DFT results

Q: What does r²SCAN+U give for gillardite (Cu3Ni(OH)6Cl2)?
A: The conduction-band effective mass is 21.00 m₀.